Calculated properties

| formula | space group | theory | remark | net moment [μB/atom] |
|---|---|---|---|---|
| Ba3W2O9 | R-3c | DFT (r2SCAN) | - | 0.00 |
| MgSb2O4 | P42/mbc | DFT (r2SCAN) | - | 0.00 |
| LuCu2InO4 | Pnnm | DFT (r2SCAN) | - | 0.00 |
| CdSc2S4 thiospinel | - | DFT (r2SCAN) | - | 0.00 |
| Hg3SiO2F6 | P-3m1 | HSE06+D3 | - | 0.00 |
| PtIn | P6/mmm | DFT-PBE | - | 0.00 |
| LaNi2Th2N5 | Immm | DFT (r2SCAN) | - | 0.00 |
| CrPt5P | P4/mmm | DFT (r2SCAN) | - | 0.49 |
| ZnB2O4 | R-3 | DFT (r2SCAN) | - | 0.00 |
| LuTeBr | Pmmn | r2SCAN+D4 | - | 0.00 |
| ThUAl4 | F-43m | DFT (r2SCAN) | - | 0.66 |
| Tl3AlF6 | I4/m | r2SCAN+rVV10 | - | 0.00 |
| FeB-type YCu | Pnma | DFT (r2SCAN) | - | 0.00 |
| KZr2Se4 | P2/m | DFT-PBE | - | 0.00 |
| CsAgCu2S2 | C2/m | DFT (r2SCAN) | - | 0.00 |
| Sr3Sn4Se7 | P1 | DFT (r2SCAN) | - | 0.00 |
| Tl2CdCl4 | C2/c | r2SCAN+rVV10 | - | 0.00 |
| NbRh | Pmma | DFT-PBE | - | 0.00 |
| Gd6N | P-31m | DFT (r2SCAN) | - | 0.00 |
| HfZr2Ir3Sb3 | Imm2 | r2SCAN+D4 | - | 0.00 |
| CrCl2 | C2/m | r2SCAN+rVV10 | - | 0.00 |
| TmAgSe2 | P212121 | DFT (r2SCAN) | 4f moments left out | 0.00 |
| LiGa2TaO6 | R3 | DFT (r2SCAN) | - | 0.00 |
| YRuGe | P4/nmm | DFT (r2SCAN) | - | 0.00 |
| PdCuPb | P63/mmc | r2SCAN+rVV10 | - | 0.00 |
| InGaS3 | P-3m1 | HSE06+D3 | - | 0.00 |
| LiBiOCl2 | P4/nmm | r2SCAN+rVV10 | - | 0.00 |
| CaSm4Pd2Sb | I4/mcm | DFT (r2SCAN) | 4f moments left out | 0.00 |
| Ba2SrPt | P3m1 | r2SCAN+rVV10 | - | 0.00 |
| delta′-Ti2N | - | DFT (r2SCAN) | - | 0.00 |
| Tl3PaSe4 | I-43m | r2SCAN+rVV10 | - | 0.00 |
| Li2PtSi3 | P-6m2 | DFT (r2SCAN) | - | 0.00 |